The O_As–Be_Ga center in gallium arsenide (charge -1, spin 1/2, about Cs symmetry, nucleus: As with 4 Ga at 2.46 Å, 6.21 Å from the atom with the most spin, mean of 2 alike) was studied in hybrid DFT (HSE06) (remark: this charge is never the stable one), where its net spin within the atom's Voronoi cell equals 0.017 electrons, its s contribution to the site's PAW-sphere spin magnetisation equals 0.003 electrons and its PAW-sphere p spin population of the atom equals 0.007 electrons.
Within DD-PBE0 on HSE06 geometries, the Ti_Hf–C_O center in m-hafnium oxide (charge +1, spin 1/2, on the O site with 3 Hf at a mean 2.08 Å, about C1 symmetry, nucleus: Hf with 6 O at 2.03 to 2.24 Å and 1 C at 2.68 Å, 2.68 Å from the atom with the most spin) (remark: this charge is never the stable one) is found to have a net spin within the atom's Voronoi cell of 0.016 electrons.
Within DD-PBE0 on HSE06 geometries, the Be_Si–Al_Si center in 4H-silicon carbide (P6_3mc, no. 186) (4H polytype, charge 0, spin 1/2, on the hexagonal site of Si and the quasi-cubic site of Si, about Cs symmetry, nucleus: Si with 4 C at 1.87 to 1.90 Å, 1.87 Å from the atom with the most spin, mean of 2 alike, the lower in isotropic coupling's size of 2 such) (remark: the ground state is unsure; may be spin-contaminated) is found to have a net spin within the atom's Voronoi cell of 0.008 electrons.
Within DD-PBE0 on HSE06 geometries, the Zr_Si–Hf_Si center in alpha-quartz silica (P3_221, no. 154) (charge +1, spin 1/2, about C1 symmetry, nucleus: Si with 4 O at 1.61 Å, 4.21 Å from the atom with the most spin) is found to have a net spin within the atom's Voronoi cell of 0.000 electrons.
Within hybrid DFT (HSE06), Co on La's site in hexagonal La2O3 (P-3m1) (charge -1, spin 3/2, about C3v symmetry, nucleus: Co with 4 O at 2.00 to 2.08 Å, part of the defect and with the most spin) is found to have a net spin within the atom's Voronoi cell of 2.731 electrons, a s contribution to the site's PAW-sphere spin magnetisation of 0.016 electrons, a PAW-sphere p spin population of the atom of 0.036 electrons and a d contribution to the site's PAW-sphere spin magnetisation of 2.631 electrons.
Within hybrid DFT (HSE06), the Hf_Y–F_O center in cubic yttrium oxide (Ia-3, no. 206) (charge -2, spin 1, on the Y site with 6 O at a mean 2.28 Å, about C1 symmetry, nucleus: Y with 5 O at 2.26 to 2.34 Å and 1 F at 2.32 Å, 3.69 Å from the atom with the most spin) is found to have a net spin within the atom's Voronoi cell of 0.048 electrons, a s contribution to the site's PAW-sphere spin magnetisation of 0.005 electrons, a PAW-sphere p spin population of the atom of 0.012 electrons, a d contribution to the site's PAW-sphere spin magnetisation of 0.016 electrons and a f component of the site's PAW-sphere spin magnetisation of 0.001 electrons.
Within hybrid DFT (HSE06), Au on Si's site next to interstitial vanadium (V, which isn't a vacancy) in diamond cubic Si (Fd-3m) (charge +2, spin 1, about C2v symmetry, nucleus: Si with 4 Si at 2.35 to 2.41 Å and 1 V at 2.75 Å, 2.75 Å from the atom with the most spin) is found to have a net spin within the atom's Voronoi cell of 0.061 electrons and a PAW-sphere p spin population of the atom of 0.020 electrons.
The P_Si–Al_Si center in hafnon (hafnium silicate) (charge +1, spin 1/2, about Cs symmetry, nucleus: Hf with 8 O at 2.10 to 2.33 Å, 2.33 Å from the atom with the most spin) was studied in hybrid DFT (HSE06), where its net spin within the atom's Voronoi cell equals -0.009 electrons, its PAW-sphere p spin population of the atom equals -0.001 electrons and its d contribution to the site's PAW-sphere spin magnetisation equals -0.009 electrons.
A Ni_Ti center in tetragonal strontium titanate (charge -2, spin 1, about C4h symmetry, nucleus: Ni with 6 O at 2.04 Å, part of the defect and with the most spin) was studied in PBEsol on HSE06 geometries (remark: some of the distortion may be the host's own), where its net spin within the atom's Voronoi cell equals 1.552 electrons.
Hf on Al's site next to Y on Al's site in wurtzite AlN (P63mc) (charge -1, spin 1, about Cs symmetry, nucleus: Hf with 5 N at 2.08 to 2.85 Å, part of the defect and with the most spin) was studied in PBEsol on HSE06 geometries, where its net spin within the atom's Voronoi cell equals 0.584 electrons.
An Ir_i center in β-silicon nitride (P6_3/m, no. 176) (charge -2, spin 1/2, about C3h symmetry, nucleus: Si with 4 N at 1.72 to 1.74 Å, 6.05 Å from the atom with the most spin, mean of 6 alike) was studied in r2SCAN on HSE06 geometries (remark: this charge is never the stable one), where its net spin within the atom's Voronoi cell equals 0.000 electrons.
Within r2SCAN on HSE06 geometries, the Li_Ga–Fe_Ga center in gallium nitride (charge -1, spin 3, about Cs symmetry, nucleus: Fe with 4 N at 1.88 to 2.00 Å, part of the defect and with the most spin) (remark: a state with opposed spins is lower; not HSE06's ground state) is found to have a net spin within the atom's Voronoi cell of 3.970 electrons.
Within DD-PBE0 on HSE06 geometries, the Si_Ga–N_P center in gallium phosphide (charge 0, spin 1/2, about Cs symmetry, nucleus: Ga with 1 N at 2.14 Å and 3 P at 2.39 to 2.40 Å, 3.32 Å from the atom with the most spin, mean of 2 alike) (remark: probably depends on the cell's size) is found to have a net spin within the atom's Voronoi cell of 0.078 electrons.
The W_Hf–F_O center in HZO (Pc, no. 7) (polar orthorhombic phase, Hf and Zr in alternate (001) planes, charge 0, spin 3/2, on the O site with 2 Hf and 1 Zr at a mean 2.11 Å, about C1 symmetry, nucleus: Zr with 7 O at 2.04 to 2.29 Å, 3.42 Å from the atom with the most spin) was studied in DD-PBE0 on HSE06 geometries, where its net spin within the atom's Voronoi cell equals 0.012 electrons.
The N_O–N_O center in zirconium silicate (I4_1/amd, no. 141) (charge -1, spin 1/2, about C1 symmetry, nucleus: O with 1 Si at 1.62 Å and 2 Zr at 2.21 to 2.24 Å, 2.87 Å from the atom with the most spin) was studied in r2SCAN on HSE06 geometries (remark: this charge is never the stable one), where its net spin within the atom's Voronoi cell equals 0.016 electrons.
Within r2SCAN on HSE06 geometries, a substitutional vanadium dopant in cubic diamond (carbon) (charge 0, spin 1/2, about D2d symmetry, nucleus: C with 4 C at 1.54 to 1.56 Å, 2.97 Å from the atom with the most spin, mean of 4 alike) is found to have a net spin within the atom's Voronoi cell of -0.001 electrons.
A W_Ga center in IGZO (P2/m, no. 10) (Ga and Zn ordered in rows, charge +2, spin 1/2, about Cs symmetry, nucleus: W with 5 O at 1.84 to 2.11 Å, part of the defect and with the most spin) was studied in PBEsol on HSE06 geometries (remark: sensitive to the k-mesh), where its net spin within the atom's Voronoi cell equals 0.552 electrons.
Within r2SCAN on HSE06 geometries, the Si_Al–Mg_Al center in α-alumina (charge +1, spin 1/2, about C1 symmetry, nucleus: Si with 6 O at 1.76 to 1.89 Å, part of the defect, 5.56 Å from the atom with the most spin) is found to have a net spin within the atom's Voronoi cell of 0.000 electrons.
Within DD-PBE0 on HSE06 geometries, N on O's site next to Nb on Zr's site in monoclinic ZrO2 (P21/c) (charge -1, spin 1/2, on the O site with 4 Zr at a mean 2.21 Å, about C1 symmetry, nucleus: Nb with 6 O at 2.03 to 2.28 Å and 1 N at 2.04 Å, part of the defect and with the most spin) is found to have a net spin within the atom's Voronoi cell of 0.755 electrons.
The N_O–N_O center in cassiterite (tin dioxide) (charge +2, spin 1, about C1 symmetry, nucleus: Sn with 5 O at 2.01 to 2.08 Å and 1 N at 2.24 Å, 2.93 Å from the atom with the most spin) was studied in PBEsol on HSE06 geometries, where its net spin within the atom's Voronoi cell equals 0.048 electrons.